harmonic transition-state theory on RPBE//rev-vdW-DF2 run on elementary step Ir(CF3C(O)CC(CF3)O)(CO)2* → Ir(CO)2* + CF3C(O)CC(CF3)O* over the Ir(211) slab finished: log10 of the forward rate constant in s⁻¹ (200 °C) = 13.0, log10 of the forward rate constant in s⁻¹ (300 °C) = 13.1, log10 of the forward rate constant in s⁻¹ (400 °C) = 13.1, log10 of the backward rate constant in s⁻¹ (300 °C, per site at unit coverages) = 0.6
harmonic transition-state theory on rev-vdW-DF2 run on loss of one H atom from adsorbed CH3CH(CH3)NC(CH3)N to the Al/Co-terminated CoAl(110) surface, leaving CH3CH(CH2)NC(CH3)N* and H* (remark: this method missed its lab check on barriers) finished: log10 of the forward rate constant in s⁻¹ (200 °C) = 7.6, log10 of the forward rate constant in s⁻¹ (300 °C) = 8.3, log10 of the forward rate constant in s⁻¹ (400 °C) = 8.9, log10 of the backward rate constant in s⁻¹ (300 °C, per site at unit coverages) = 4.0